Calculated properties

Within HSE06@PBE, Ge2SiN4 in Cc, monoclinic is found to have a calculated widest gap near the Fermi level of 3.682 eV and a calculated gap between filled and empty levels of 3.682 eV. Within DFT (r2SCAN), MoWSeTe3 in P3m1, trigonal is found to have a calculated widest gap near the Fermi level of 0.708 eV and a calculated gap between filled and empty levels of 0.708 eV.